Simulation summary

formula  space group  system  method  remark  result
SbAs$_{3}$Se$_{6}$  P2$_{1}$/m, monoclinic  uniaxial [100] strain of +1.6%, laterally clamped  PET-OMAD-S+D3(BJ) (machine-learned potential)  -  strain energy E$_{s}$ 1.430 meV/atom; σ$_{uniaxial}$ (tensile > 0) 1.213 GPa
Mo$_{2}$Ta$_{2}$S$_{5}$Te$_{3}$  P3m1, trigonal  -  HISS  -  calculated bandgap energy 0.0 eV
C$_{28}$H$_{26}$Pb$_{2}$  P$\bar{1}$, triclinic  -  GLLB-SC  -  m$_{e}$* 2.68 m₀
MgPb$_{3}$Sn$_{2}$S$_{6}$  P3m1, trigonal  -1.5% (0001) biaxial strain, out-of-plane dimension fixed  HSE06  doubtful: so small a gap may close between the k-points  calculated bandgap energy 0.1 eV